We ran OFR2 on neutral Al on the Ti site (next to 3 Al, 3 Cu and 6 Ti) in trigonal Ti$_{2}$CuAl$_{3}$ (#156) (24-atom cell, from the pure elements) (remark: doubtful: it includes the strain energy of another functional's geometry) and found that its formation energy E$_{f}$ is -0.4 eV. When a neutral Ni-on-Sc antisite in ScNi2P2 (I4/mmm) (25-atom cell, from the pure elements) is calculated with DFT (LDA) (remark: doubtful: it includes the strain energy of another functional's geometry), the formation energy E$_{f}$ is 3.6 eV. When a neutral La-site vacancy in cubic LaPtCu$_{4}$ (#216) (24-atom cell, from the pure elements) is calculated with OFR2 (remark: doubtful: it includes the strain energy of another functional's geometry), the formation energy E$_{f}$ is 3.9 eV. When a neutral Rb interstitial in trigonal RbGaSbH (#156) (36-atom cell, from the pure elements) is calculated with MS0 (remark: doubtful: it includes the strain energy of another functional's geometry), the formation energy E$_{f}$ is 2.1 eV. We ran r2SCAN+D3(BJ) on neutral Sb on the S site (6-fold site) in trigonal Bi$_{2}$Sb$_{4}$S$_{2}$Te$_{7}$ (#156) (45-atom cell, from the pure elements) and found that its formation energy E$_{f}$ is 1.8 eV. We ran DFT-r2SCAN on a neutral Cu-on-Se antisite in Sr2Cu2SSeF2 (P4mm) (32-atom cell, from the pure elements) (remark: doubtful) and found that its formation energy E$_{f}$ is 4.2 eV. When a neutral B-site vacancy in orthorhombic In$_{2}$BPAs$_{2}$ (#44) (30-atom cell, from the pure elements) is calculated with r2SCAN+SOC (remark: doubtful: it includes the strain energy of another functional's geometry), the formation energy E$_{f}$ is -0.6 eV. We ran DFT-PBEsol on neutral As on the Al site (site 1 of 2) in trigonal ordered Ga$_{0.75}$Al$_{0.25}$As$_{0.125}$Sb$_{0.875}$ (#156) (48-atom cell, from the pure elements) and found that its formation energy E$_{f}$ is 1.4 eV.